DFT results

Within rev-vdW-DF2//r²SCAN+rVV10, the reaction MoO2(acac)* + H2 → (MoO2(acac)·H2)* (with its H-H bond parted) on amorphous WO3 with 4.1 OH per nm² (a model of tungsten's native oxide), carrying the product of MoO2(acac)2 → MoO2(acac)* + acac* (1.46 nm² cell) (remark: not checked against measurements; a spin crossing wasn't calculated; one patch of a glass that a learned potential made; the path was followed in a higher electronic state; the precursor's own reaction is doubtful) is found to have an activation barrier (from the adsorbed state) of 1.59 eV and a transition-state energy (relative to the separated reactants) of 1.51 eV.
Within optB88-vdW//r²SCAN+rVV10, the reaction O-H* + MoO2Br2 → O-MoO2Br* + HBr on OH-terminated disordered RuO₂ layer on Ru(0001) at 3.8 OH/nm², modelling native ruthenium oxide (in-plane cell area 1.57 nm²) (remark: r2SCAN+rVV10 missed its lab check on barriers; its electronic state is in doubt; one patch of a glass that a learned potential made) is found to have a transition-state energy (relative to the separated reactants) of -1.03 eV.
MoCl5 adsorbed on a full inhibitor layer of benzoic acid (bound by PhCOOH + OH* → C7H5O2* + H2O; 3.4 per nm²), less one molecule per cell, on amorphous SiO₂ with 4.1 OH per 100 Å² of surface (in-plane cell area 1.45 nm²) was studied in transition-state theory on r²SCAN+rVV10 (remark: not checked against measurements; one patch of a glass that a learned potential made; the slab has a lower form; with estimated vibrations), where its Arrhenius activation energy of molecular desorption (400 °C) equals 1.29 eV, its log10 of the prefactor of molecular desorption in s⁻¹ (400 °C) equals 18.4, its log10 of the rate constant of molecular desorption in s⁻¹ (250 °C) equals 6.0, its log10 of the rate constant of molecular desorption in s⁻¹ (400 °C) equals 8.8 and its log10 of the rate constant of molecular desorption in s⁻¹ (550 °C) equals 10.5.
The reaction Ru(tmm)(CO)3 → RuC7H6O3* (in which its C bonds to the surface's O; Ru(tmm)(CO)3 = tricarbonyl(trimethylenemethane)ruthenium) on bare a-Al₂O₃ (in-plane cell area 1.11 nm²) was studied in r²SCAN+rVV10 (remark: this method missed its lab check on barriers; one patch of a glass that a learned potential made; the adsorbed molecule has a nearly broken bond), where its activation barrier (from the adsorbed state) equals 0.71 eV.
Within r²SCAN+rVV10, the reaction C4H9O3P* + H* → C4H10 + O3P* at a full inhibitor layer of butylphosphonic acid (bound by BuPO3H2 → PC4H10O3* + H*; 2.8 per nm²) on wurtzite CoO(0001) with 5.7 bridging OH per nm² (a model of cobalt's native oxide) (1.40 nm² cell) (remark: this method missed its lab check on layers' densities and losses; a product that is written as adsorbed lies loose; other bonds change too) is found to have a reaction energy (to the adsorbed products) of 1.95 eV, a reaction energy (to the separated products) of 2.42 eV and a desorption energy of the gaseous product of 0.47 eV.
The reaction C4H9S* + H* → BuSH at a full inhibitor layer of butanethiol (bound by BuSH + NH2* → C4H9S* + NH3; 3.8 per nm²) on aminated monoclinic HfO₂(001) with 3.8 × 10¹⁴ cm⁻² bridging NH₂ and 3.8 × 10¹⁴ cm⁻² bridging OH (in-plane cell area 1.06 nm²) was studied in transition-state theory on ωB97M-V//r²SCAN+rVV10 (remark: r2SCAN+rVV10 missed its lab check on layers' densities and losses; the slab has a lower form), where its Arrhenius activation energy of desorption of the gaseous product (250 °C) equals 1.26 eV and its log10 of the rate constant of desorption of the gaseous product in s⁻¹ (250 °C) equals 5.7.
The reaction Ru(EtCp)(NC4H4) → Ru(EtCp)* + NC4H4* (Ru(EtCp)(NC4H4) = (ethylcyclopentadienyl)(pyrrolyl)ruthenium) on clean (100) surface of TiN (1.16 nm² supercell, gas pressure 10 Pa) was studied in transition-state theory on rev-vdW-DF2//r²SCAN+rVV10 (remark: this method missed its lab check on sticking probabilities; a higher saddle may lie on the way; a lower, reacted state exists; an approximate top, which may be no true saddle; with estimated vibrations), where its Arrhenius activation energy of the reaction from the adsorbed state (250 °C) equals 1.13 eV, its log10 of the rate constant of the reaction from the adsorbed state in s⁻¹ (250 °C) equals 2.3, its log10 of the reverse rate constant in s⁻¹ (250 °C) equals -6.0 and its log10 of the reaction probability per collision (250 °C) equals -3.1.
Within transition-state theory on r²SCAN+rVV10, the reaction [C6H6N]* + SiH2(NEt2)2 → NEt2* + [C6H6N]SiH2(NEt2) (SiH2(NEt2)2 = bis(diethylamino)silane) at a full inhibitor layer of aniline (bound by aniline → C6H6N* + ½ H2; 5.4 per nm²) on Cu (111), bare (1.48 nm² supercell, gas pressure 10 Pa) (remark: not checked against measurements; a higher saddle may lie on the way; a surface atom is drawn up, over an unknown barrier; an unconfirmed saddle; the top may be a constrained point on the way into the layer; with estimated vibrations) is found to have a log10 of the prefactor of the reaction from the adsorbed state in s⁻¹ (250 °C) of 12.2 and a log10 of the rate constant of the reaction from the adsorbed state in s⁻¹ (250 °C) of -15.5.
Within r²SCAN+rVV10, the reaction Mo(CO)6 → Mo(CO)5* + CO on Si(100)(2×1) saturated with one NH₂/H pair per dimer (all NH₂ on one side of the row) (in-plane cell area 1.18 nm²) (remark: not checked against measurements) is found to have a reaction energy (from the separated reactants to the adsorbed products) of 0.15 eV, a reaction energy (from the separated reactants to the separated products) of 0.30 eV and a desorption energy of the gaseous product of 0.15 eV.
Within r²SCAN+rVV10, the reaction Ru(acac)2(CO)2 → Ru(acac)(CO)2* + acac* (Ru(acac)2(CO)2 = bis(acetylacetonato)dicarbonylruthenium) at a full inhibitor layer of butanethiol (bound by BuSH → C4H9S* + ½ H2; 5.7 per nm²) on Ru (0001), bare (in-plane cell area 1.57 nm²) (remark: not checked against measurements; a structure isn't fully relaxed; a surface atom is drawn up, over an unknown barrier; from a constrained structure, not a true saddle) is found to have a transition-state energy (relative to the separated reactants) of 7.16 eV, an activation barrier (from the adsorbed state) of 7.77 eV and a shift of the transition-state energy by the inhibitor (inhibited less uninhibited surface, each at its best site) of 10.65 eV.
Within transition-state theory on r²SCAN+rVV10, the reaction [C6H6N]* + MoO2Cl2 → Cl* + [C6H6N]MoO2Cl at a full inhibitor layer of aniline (bound by aniline + OH* → C6H6N* + H2O; 3.3 per nm²), less one molecule per cell, on hydroxyl-covered hexagonal La₂O₃(0001) (OH coverage 10.0 nm⁻²) (1.20 nm² supercell, gas pressure 10 Pa) (remark: not checked against measurements; from a constrained structure, not a true saddle; the products lie above the transition state; the slab has a lower form; the surface has many forms, and lower ones may exist; with estimated vibrations) is found to have a log10 of the net rate per site in s⁻¹, ignoring competing reactions (250 °C) of 4.2, a log10 of the net rate per site in s⁻¹, ignoring competing reactions (400 °C) of 4.2 and a log10 of the net rate per site in s⁻¹, ignoring competing reactions (550 °C) of 4.1.
The reaction [C6H6N]* + HfCl4 → Cl* + [C6H6N]HfCl3* at a full inhibitor layer of aniline (bound by aniline → C6H6N* + ½ H2; 3.9 per nm²), less one molecule per cell, on 0.50 ML O/Mo(110) in the (2×1) phase (3-fold hollow sites) (in-plane cell area 1.82 nm²) was studied in rev-vdW-DF2//r²SCAN+rVV10 (remark: not checked against measurements; the top may be a constrained point on the way into the layer), where its transition-state energy (relative to the separated reactants) equals 0.19 eV.